Simulation summary

La2Mg3Al in R-3m by DFT (r2SCAN) → incompressibility 44 GPa
LaPt4Ga in P-6m2 by DFT (r2SCAN) → incompressibility 173 GPa